Formula  Space group  Case  Method  Remark  Result
zirconium(IV) silicate  I4$_1$/amd  Cu diffusing interstitially, path: the lowest for long-range travel along one line, charge +2  DFT-PBEsol  the supercell may bias an open shell's anisotropy; not checked against measurements  ∂E$_m$/∂ε$_{biax}$ in the (001) plane, tensile strain positive -20 meV/%; strain coefficient of the migration energy under uniaxial tension along [100] -9 meV/%
cuprite (red copper oxide)  -  Ni diffusing interstitially, path: the lowest for long-range travel, charge +1  hybrid DFT (HSE06)  a rival form or path lies close; the supercell may bias an open shell's anisotropy; not checked against measurements  lowest slope of migration energy vs. tensile biaxial strain in the (001) plane among hop orientations 12 meV/%; dE_m/dε for in-plane biaxial strain, (001) plane (ε > 0 in tension, max. over orientations) 19 meV/%; min. dE_m/dε over orientations (uniaxial stress ∥ [110], tensile ε > 0) -9 meV/%; largest (most positive) strain coefficient of the migration energy among orientations, under uniaxial tension along [110] 17 meV/%
hafnium(IV) silicate  I4$_1$/amd  Mo diffusing interstitially, path: the lowest for long-range travel along one line, charge +2  DFT (r2SCAN)  the supercell may bias an open shell's anisotropy; not checked against measurements  ∂E$_m$/∂ε$_{biax}$ in the (001) plane, tensile strain positive -139 meV/%; min. dE_m/dε over orientations (uniaxial stress ∥ [100], tensile ε > 0) -76 meV/%; largest (most positive) strain coefficient of the migration energy among orientations, under uniaxial tension along [100] -56 meV/%
theta-aluminum(III) oxide  C2/m  Ru diffusing interstitially, path: the lowest for long-range travel along one line, charge +1  DFT-PBEsol  the supercell may bias an open shell's anisotropy; not checked against measurements  ∂E$_m$/∂ε$_{biax}$ in the (001) plane, tensile strain positive 27 meV/%; strain coefficient of the migration energy under uniaxial tension along [100] 35 meV/%